## C4H10HgS2 (space group C2/c, monoclinic)
HSE results
calculated least direct gap: 4.04 eV
calculated band gap with spin-orbit coupling: 3.95 eV
calculated least direct gap with spin-orbit coupling: 4.04 eV